Simulation summary

PrRh4Hg2B2 [No. 162] by r2SCAN (remark: 4f moments left out) -> total magnetic moment per atom 0.00 μB per atom
K16Hg5Te8 [P4/mmm] by r2SCAN+rVV10 -> total magnetic moment per atom 0.00 μB per atom
K3NaC24 [No. 25] by r2SCAN -> total magnetic moment per atom 0.00 μB per atom
Ca2Al2Ge2Te [No. 156] by r2SCANh -> total magnetic moment per atom 0.00 μB per atom
Tl2Ni3Fe3Te6 [No. 174] by r2SCAN -> total magnetic moment per atom 0.00 μB per atom
Li7BaBi [No. 156] by PBEsol -> total magnetic moment per atom 0.00 μB per atom
MnFe3N4 [No. 215] by r2SCAN -> total magnetic moment per atom 0.10 μB per atom
MgMnFeH6 [No. 216] by r2SCANh -> total magnetic moment per atom 0.00 μB per atom
Ti9Mo6N14 [P63/mcm] by r2SCAN -> total magnetic moment per atom 0.00 μB per atom
CsAgTe [P4/nmm] by HSE06+D3 -> total magnetic moment per atom 0.00 μB per atom
CdF2·2H2O [No. 20] by r2SCAN+rVV10 -> total magnetic moment per atom 0.00 μB per atom
PdPt4SiSb [No. 123] by r2SCAN -> total magnetic moment per atom 0.00 μB per atom